Crystal, Symmetry, Method, Result
Sr2Pd2In, C2/c, r2SCAN meta-GGA, rms displacement along one axis at 0 K (Sr) 0.046 Å; rms displacement along one axis at 0 K (Pd) 0.044 Å; rms displacement along one axis at 0 K (In) 0.040 Å
Ca5Pb9MnSi9O33, P-6, r2SCAN+U, rms displacement along one axis at 0 K (Ca) 0.050 Å; rms displacement along one axis at 0 K (Pb) 0.037 Å; rms displacement along one axis at 0 K (Mn) 0.045 Å; rms displacement along one axis at 0 K (Si) 0.043 Å; rms displacement along one axis at 0 K (O) 0.064 Å
BaCe(CO3)2F, R-3m, r2SCAN+U, rms displacement along one axis at 0 K (Ba) 0.043 Å; rms displacement along one axis at 0 K (Ce) 0.034 Å; rms displacement along one axis at 0 K (C) 0.052 Å; rms displacement along one axis at 0 K (O) 0.064 Å; rms displacement along one axis at 0 K (F) 0.081 Å
GaRuF6, R-3, r2SCAN meta-GGA, rms displacement along one axis at 0 K (Ga) 0.037 Å; rms displacement along one axis at 0 K (Ru) 0.032 Å; rms displacement along one axis at 0 K (F) 0.060 Å
cobalt(II) carbonate (CoCO3), Pnma, r2SCAN+U, rms displacement along one axis at 0 K (Co) 0.042 Å; rms displacement along one axis at 0 K (C) 0.049 Å; rms displacement along one axis at 0 K (O) 0.057 Å
M'-fergusonite erbium tantalate, -, r2SCAN meta-GGA, rms displacement along one axis at 0 K (Er) 0.029 Å; rms displacement along one axis at 0 K (Ta) 0.026 Å; rms displacement along one axis at 0 K (O) 0.053 Å
Ca2MnSbO6, P-1, r2SCAN+U, rms displacement along one axis at 0 K (Ca) 0.048 Å; rms displacement along one axis at 0 K (Mn) 0.037 Å; rms displacement along one axis at 0 K (Sb) 0.028 Å; rms displacement along one axis at 0 K (O) 0.056 Å
Na3Sr2TaO6, C2/m, r2SCAN meta-GGA, rms displacement along one axis at 0 K (Na) 0.067 Å; rms displacement along one axis at 0 K (Sr) 0.039 Å; rms displacement along one axis at 0 K (Ta) 0.028 Å; rms displacement along one axis at 0 K (O) 0.056 Å
Ag6GeO4(SO4), I4_1/amd, r2SCAN meta-GGA, rms displacement along one axis at 0 K (Ag) 0.045 Å; rms displacement along one axis at 0 K (Ge) 0.038 Å; rms displacement along one axis at 0 K (S) 0.045 Å; rms displacement along one axis at 0 K (O) 0.064 Å
half-Heusler ScNiSb, -, r2SCAN meta-GGA, rms displacement along one axis at 0 K (Sc) 0.043 Å; rms displacement along one axis at 0 K (Ni) 0.041 Å; rms displacement along one axis at 0 K (Sb) 0.033 Å
NiAl2O4, P4122, r2SCAN+U, rms displacement along one axis at 0 K (Ni) 0.036 Å; rms displacement along one axis at 0 K (Al) 0.041 Å; rms displacement along one axis at 0 K (O) 0.049 Å
PtSeS, C2/m, r2SCAN+rVV10, rms displacement along one axis at 0 K (Pt) 0.029 Å; rms displacement along one axis at 0 K (Se) 0.038 Å; rms displacement along one axis at 0 K (S) 0.046 Å
LiSr3RuO6, R-3c, r2SCAN meta-GGA, rms displacement along one axis at 0 K (Li) 0.102 Å; rms displacement along one axis at 0 K (Sr) 0.038 Å; rms displacement along one axis at 0 K (Ru) 0.031 Å; rms displacement along one axis at 0 K (O) 0.059 Å
La3Pt4, R-3, r2SCAN meta-GGA, rms displacement along one axis at 0 K (La) 0.038 Å; rms displacement along one axis at 0 K (Pt) 0.039 Å
Y5Si3, P6_3/mcm, r2SCAN meta-GGA, rms displacement along one axis at 0 K (Y) 0.041 Å; rms displacement along one axis at 0 K (Si) 0.054 Å
SrLa3V4O16, P-4m2, r2SCAN meta-GGA, rms displacement along one axis at 0 K (Sr) 0.040 Å; rms displacement along one axis at 0 K (La) 0.035 Å; rms displacement along one axis at 0 K (V) 0.040 Å; rms displacement along one axis at 0 K (O) 0.065 Å
Ag2MgSnS4, I-4, r2SCAN meta-GGA, rms displacement along one axis at 0 K (Ag) 0.057 Å; rms displacement along one axis at 0 K (Mg) 0.062 Å; rms displacement along one axis at 0 K (Sn) 0.040 Å; rms displacement along one axis at 0 K (S) 0.056 Å
bismuth oxytelluride (Bi2O2Te), I4/mmm, r2SCAN meta-GGA, rms displacement along one axis at 0 K (Bi) 0.036 Å; rms displacement along one axis at 0 K (O) 0.059 Å; rms displacement along one axis at 0 K (Te) 0.044 Å
NaBr·2H2O, P2_1/c, r2SCAN+rVV10, rms displacement along one axis at 0 K (Na) 0.074 Å; rms displacement along one axis at 0 K (O) 0.083 Å; rms displacement along one axis at 0 K (H) 0.160 Å; rms displacement along one axis at 0 K (Br) 0.058 Å
Tl2AgI3, R-3, r2SCAN+rVV10, rms displacement along one axis at 0 K (Tl) 0.050 Å; rms displacement along one axis at 0 K (Ag) 0.059 Å; rms displacement along one axis at 0 K (I) 0.049 Å
ScNi4As2, P4_2/mnm, r2SCAN meta-GGA, rms displacement along one axis at 0 K (Sc) 0.048 Å; rms displacement along one axis at 0 K (Ni) 0.043 Å; rms displacement along one axis at 0 K (As) 0.038 Å
RbKAgF6, Cm, r2SCAN meta-GGA, rms displacement along one axis at 0 K (Rb) 0.050 Å; rms displacement along one axis at 0 K (K) 0.069 Å; rms displacement along one axis at 0 K (Ag) 0.040 Å; rms displacement along one axis at 0 K (F) 0.073 Å
Ca2BiMnO6, Cmc2_1, r2SCAN+U, rms displacement along one axis at 0 K (Ca) 0.050 Å; rms displacement along one axis at 0 K (Bi) 0.031 Å; rms displacement along one axis at 0 K (Mn) 0.040 Å; rms displacement along one axis at 0 K (O) 0.062 Å
tantalum hemicarbide (Ta2C), Pnma, r2SCAN meta-GGA, rms displacement along one axis at 0 K (Ta) 0.025 Å; rms displacement along one axis at 0 K (C) 0.048 Å